ωB97M-V//ωB97X-D3(BJ) gives gaseous Ir(MeCp) (name: (methylcyclopentadienyl)iridium) an Ir 6s character of the added electron's orbital in the geometry-optimised anion of 69 %, an Ir 5d character of the added electron's orbital in the geometry-optimised anion of 7 %, a C 2p character of the added electron's orbital in the geometry-optimised anion of 6 %, an excess-electron orbital weight outside the occupied free-atom shells (relaxed anion) of 16 % and a r_rms of the extra electron's orbital in the relaxed anion of 2.1 angstrom. ωB97M-V//ωB97X-D3(BJ) predicts that gaseous IrCl (name: iridium monochloride) (remark: a ground state's spin is unsure) has an Ir 6s character of the added electron's orbital in the geometry-optimised anion of 52 %, a Cl 3p character of the added electron's orbital in the geometry-optimised anion of 18 %, an Ir 5d character of the added electron's orbital in the geometry-optimised anion of 13 %, an excess-electron orbital weight outside the occupied free-atom shells (relaxed anion) of 14 % and a r_rms of the extra electron's orbital in the relaxed anion of 2.1 angstrom. ωB97M-V//ωB97X-D3(BJ) predicts that gaseous IrMe(CO) (name: carbonyl(methyl)iridium) has an Ir 6s character of the added electron's orbital in the geometry-optimised anion of 50 %, an Ir 5d character of the added electron's orbital in the geometry-optimised anion of 44 %, a C 2p character of the added electron's orbital in the geometry-optimised anion of 4 % and a r_rms of the extra electron's orbital in the relaxed anion of 1.6 angstrom.